Computed values

At the PBEsol level, BeZn3SeTe2S (Pmm2) shows a K0 of 62 GPa.

At the HISS level, BaMgCu (P4/nmm, No. 129) shows a K0 of 12 GPa.

At the HSE06 level, TiIrPtNi (Pmmm, No. 47) shows a K0 of 268 GPa.

According to PET-OMAD-S (machine-learned potential), In2Sc3P5 (C2/m, No. 12) has a K0 of 91 GPa.

According to PBEsol, Na2Li2TiO4 (C2/m, No. 12) has a K0 of 79 GPa.

According to PBEsol, ordered ZnSe0.5Te0.5 (Pmn2_1, No. 31) has a K0 of 57 GPa.

At the SevenNet-0 (machine-learned potential) level, ordered Sr0.5Ca0.5S2 (P2/c, No. 13) shows a K0 of 36 GPa.

At the PBEsol level, RuBiSe (P21/c) shows a K0 of 123 GPa.

According to PET-OMat-S (machine-learned potential), Mn2FeSi (Pmmm, No. 47) has a K0 of 219 GPa.

According to PBEsol, Mg2CoZn3 (R-3m) has a K0 of 96 GPa.

At the PET-OMat-S (machine-learned potential) level, ordered HgSe0.2Te0.8 (I-4m2, No. 119) shows a K0 of 33 GPa.

At the SevenNet-0 (machine-learned potential) level, BaRh3Ge2 (P6/mmm, No. 191) shows a K0 of 124 GPa.